Formula, Symmetry, Case, Theory, Remark, Result
KScHf2O6, "I-42m, no. 121", -, DFT (LDA), -, hole effective mass (harmonic mean over directions) 1.187 m₀
InGaAl2O6, "Cm, no. 8", -, DFT (LDA), -, hole effective mass (harmonic mean over directions) 2.598 m₀
AgLaTa2O7, "P4/mmm, no. 123", -, DFT-PBEsol, -, hole effective mass (harmonic mean over directions) 1.021 m₀
Ruddlesden-Popper Ba3Zr2S7, "I4/mmm, no. 139", -1.6% (001) biaxial strain, r2SCAN+D3(BJ)-ATM, -, hole effective mass (harmonic mean over directions) 0.843 m₀; strain energy 6.711 meV per atom; avg. in-plane stress (+ = tension) -2.622 GPa
TiSnS4, P3m1, -0.75% uniaxial strain along [11-20], vdW-DF-C09, -, hole effective mass (harmonic mean over directions) 0.224 m₀
ZrSn3S8, "R-3m, no. 166", under uniaxial strain of -0.8% in the [0001] direction, AM05, -, hole effective mass (harmonic mean over directions) 1.042 m₀
AlGaO3, R3c, +2.4% biaxial strain in the (0001) plane, WC, -, hole effective mass (harmonic mean over directions) 2.124 m₀
ZnHfO3, "Cm, no. 8", -, DFT-r2SCAN, -, hole effective mass (harmonic mean over directions) 1.156 m₀
SnGeO2, "P2_1/m, no. 11", -, DFT (LDA), -, hole effective mass (harmonic mean over directions) 0.586 m₀
Ga2AlP2Sb, "I-4m2, no. 119", -, PBE+D3, -, hole effective mass (harmonic mean over directions) 0.146 m₀
MgCdZnO3, "P2_1, no. 4", +3% (001) biaxial strain, DFT-r2SCAN, doubtful, hole effective mass (harmonic mean over directions) 1.563 m₀
Zr3SiO8, "C2/m, no. 12", -, DFT-PBEsol, -, hole effective mass (harmonic mean over directions) 2.584 m₀
PbH2GeO4, "I-42d, no. 122", -, DFT-r2SCAN, -, hole effective mass (harmonic mean over directions) 1.922 m₀
Y2InGaO6, "R3, no. 146", -, DFT-PBEsol, doubtful, hole effective mass (harmonic mean over directions) 2.653 m₀
LaScAl2O6, "I-42m, no. 121", -, DFT-PBEsol, -, hole effective mass (harmonic mean over directions) 1.026 m₀
Pb2HfSnO6, "P4/mmm, no. 123", -, DFT-PBE, -, hole effective mass (harmonic mean over directions) 1.701 m₀